r2SCAN + Landauer transport run on Zn at the Σ27 (115)[1-10] symmetric tilt grain boundary in fcc Cu, substituting for Cu, 3.01 solute atoms per nm² (remark: this method missed its lab check on pure metals' clean boundaries; may depend on the cell's size; may not be converged; the boundary changed form in its last relaxation) finished: specific resistance added to the clean boundary's = 0.015 fΩ m², specific resistance = 0.137 fΩ m², mean electron reflection probability = 13.4 %, Landauer conductance per area = 0.9784 ×10¹⁵ S/m²
r2SCAN + Landauer transport run on F at the symmetric Σ5 (210)[001] tilt GB in W (bcc), substitutional at W site, 1.11 solute atoms/nm² (remark: this method missed its lab check on pure metals' clean boundaries; the functionals differ widely on the added resistance; may not be converged) finished: specific resistance added to the clean boundary's = -0.090 fΩ m², specific resistance = 1.32 fΩ m², mean electron reflection probability = 53.0 %, Landauer conductance per area = 0.4009 ×10¹⁵ S/m²
PBEsol + Landauer transport run on Ru-decorated Σ3(111)/[11̄0] coherent twin GB in fcc-Ir, substitutional at Ir site, 5.21 solute atoms/nm² (remark: the same calculation in r2SCAN missed its lab check on pure metals' clean boundaries; the solute hardly binds there; the solute's site lies off the boundary plane; may not be converged) finished: specific resistance added to the clean boundary's = 0.036 fΩ m², specific resistance = 0.132 fΩ m², mean electron reflection probability = 20.2 %, Landauer conductance per area = 1.528 ×10¹⁵ S/m²
PBEsol + Landauer transport run on W-decorated Σ3(111)/[11̄0] coherent twin GB in fcc-Rh, substitutional at Rh site, 3.2 solute atoms/nm² (remark: the same calculation in r2SCAN missed its lab check on pure metals' clean boundaries; may not be converged) finished: specific resistance added to the clean boundary's = 0.143 fΩ m², specific resistance = 0.221 fΩ m², mean electron reflection probability = 32.7 %, Landauer conductance per area = 1.482 ×10¹⁵ S/m²
LAK + Landauer transport run on P substituting for Si at the (101) twin boundary in C54 TiSi2, 2.49 solute atoms per nm², with a the shortest axis and c the longest (remark: the same calculation in r2SCAN missed its lab check on pure metals' clean boundaries; the solute hardly binds there; the solute's site lies off the boundary plane; may not be converged) finished: specific resistance added to the clean boundary's = 0.203 fΩ m², specific resistance = 1.17 fΩ m², mean electron reflection probability = 43.1 %, Landauer conductance per area = 0.3686 ×10¹⁵ S/m²
LDA + Landauer transport run on Mn-decorated Σ7(321)/[1̄11] STGB in bcc-Mo, substitutional at Mo site, 1.08 solute atoms/nm² (remark: the same calculation in r2SCAN missed its lab check on pure metals' clean boundaries; the functionals differ widely on the added resistance; what a magnetic solute adds depends strongly on the functional; the functionals differ on the solute's moment; may not be converged; its magnetic state is unsure) finished: specific resistance added to the clean boundary's = 0.001 fΩ m², specific resistance = 0.729 fΩ m², mean electron reflection probability = 47.6 %, Landauer conductance per area = 0.6538 ×10¹⁵ S/m²
PBEsol + Landauer transport run on Ru substituting for Al at the Σ5 (210)[001] symmetric tilt grain boundary in CsCl-type NiAl, 5.45 solute atoms per nm² (remark: the same calculation in r2SCAN missed its lab check on pure metals' clean boundaries; may not be converged) finished: specific resistance added to the clean boundary's = 0.505 fΩ m², specific resistance = 1.29 fΩ m², mean electron reflection probability = 56.8 %, Landauer conductance per area = 0.4411 ×10¹⁵ S/m²
PBEsol + Landauer transport run on Sn in the core of a Σ7 (0001) twist GB in hexagonal close-packed Ru, substitutional at Ru site, 2.26 solute atoms/nm² (remark: the same calculation in r2SCAN missed its lab check on pure metals' clean boundaries; the solute changed the boundary's structure; may not be converged) finished: specific resistance added to the clean boundary's = 0.314 fΩ m², specific resistance = 0.939 fΩ m², mean electron reflection probability = 61.2 %, Landauer conductance per area = 0.6511 ×10¹⁵ S/m²
LDA + Landauer transport run on Mn-for-Ni substitution at the (011) twin boundary of MnP-structure NiSi, GB solute coverage = 3.01 atoms nm⁻² (remark: the same calculation in r2SCAN missed its lab check on pure metals' clean boundaries; the functionals differ widely on the added resistance; what a magnetic solute adds depends strongly on the functional; the functionals differ on the solute's moment; may not be converged; its magnetic state is unsure) finished: specific resistance added to the clean boundary's = 0.65 fΩ m², specific resistance = 2.41 fΩ m², mean electron reflection probability = 58.0 %, Landauer conductance per area = 0.2403 ×10¹⁵ S/m²
LAK + Landauer transport run on oxygen-containing Σ = 3 (112)[11̄0] symmetrical tilt boundary in face-centred cubic Al, interstitial, 5.12 solute atoms/nm² (remark: the same calculation in r2SCAN missed its lab check on pure metals' clean boundaries; the solute changed the boundary's structure; may not be converged) finished: specific resistance added to the clean boundary's = 0.255 fΩ m², specific resistance = 0.605 fΩ m², mean electron reflection probability = 45.6 %, Landauer conductance per area = 0.7530 ×10¹⁵ S/m²
PBEsol + Landauer transport run on P substituting for Cu at the Σ5 (310)[001] symmetric tilt grain boundary in θ-CuAl2, 2.2 solute atoms per nm² (remark: the same calculation in r2SCAN missed its lab check on pure metals' clean boundaries; may include another fault beside the boundary; may not be converged) finished: specific resistance added to the clean boundary's = 0.233 fΩ m², specific resistance = 0.680 fΩ m², mean electron reflection probability = 39.4 %, Landauer conductance per area = 0.5793 ×10¹⁵ S/m²
PBEsol + Landauer transport run on Mn substituting for Sc at the Σ11 (113)[1-10] symmetric tilt grain boundary in L12 Al3Sc, 0.9 solute atoms per nm² (remark: the same calculation in r2SCAN missed its lab check on pure metals' clean boundaries; what a magnetic solute adds depends strongly on the functional; may not be converged) finished: specific resistance added to the clean boundary's = 0 fΩ m², specific resistance = 1.72 fΩ m², mean electron reflection probability = 49.7 %, Landauer conductance per area = 0.2892 ×10¹⁵ S/m²
PBEsol + Landauer transport run on Cu substituting for Si at the Σ9 (221)[1-10] symmetric tilt grain boundary in fluorite CoSi2, 2.36 solute atoms per nm² (remark: the same calculation in r2SCAN missed its lab check on pure metals' clean boundaries; may not be converged) finished: specific resistance added to the clean boundary's = -0.21 fΩ m², specific resistance = 1.69 fΩ m², mean electron reflection probability = 58.1 %, Landauer conductance per area = 0.3440 ×10¹⁵ S/m²